First-principles data

When the reaction Si2H6(g) → Si2H5* + H* (dissociative adsorption) at two bonded surface atoms (bare Si and bare Si) on H-covered Si(110) surface, apart from the reacting sites (1.25 nm² slab cell) is calculated with transition-state theory on rev-vdW-DF2//r²SCAN+rVV10 (remark: r2SCAN+rVV10 missed its lab check on barriers), the log₁₀ of the rate of crossing the barrier from the gas, per free site, in s⁻¹, at p = 1 Torr and T = 400 °C is 1.8, the log₁₀ of the rate of crossing the barrier from the gas, per free site, in s⁻¹, at p = 1 Torr and T = 600 °C is 1.8, the log₁₀ of the rate of crossing the barrier from the gas, per free site, in s⁻¹, at p = 1 Torr and T = 800 °C is 1.8, the log₁₀ of the rate of crossing the barrier from the gas, per free site, in s⁻¹, at p = 1 Torr and T = 1000 °C is 1.8, the log10 k_ads→TS (k in s⁻¹) at 400 °C is 9.6 and the log10 k_ads→TS (k in s⁻¹) at 600 °C is 10.2.
We ran transition-state theory on r²SCAN+rVV10 on the etch step (*O)SiF3 + HCl(g) → *OH + SiClF3(g) (HCl breaking the last Si-O back bond; once the site has reacted with 1 HF) on α-quartz SiO2(0001) with 9.7 geminal silanols per nm² (1.44 nm² cell) (remark: this method missed its lab check on barriers) and found that its log10 of the rate per vacant site in s⁻¹ for barrier crossing from the gas phase, 1 Torr and 25 °C is -21.3, its log10 of the rate per vacant site in s⁻¹ for barrier crossing from the gas phase, 1 Torr and 250 °C is -11.3, its log10 of the rate per vacant site in s⁻¹ for barrier crossing from the gas phase, 1 Torr and 600 °C is -5.9, its log10 k_ads→TS (s⁻¹) at 25 °C, adsorbed state as reactant is -15.5, its log10 k_ads→TS (s⁻¹) at 250 °C, adsorbed state as reactant is -3.7 and its log10 k_ads→TS (s⁻¹) at 600 °C, adsorbed state as reactant is 2.6.